Q: What does r²SCAN give for Ba6AuInN2 (Amm2, orthorhombic)?
A: The magnetization M is 0.0 μB per atom.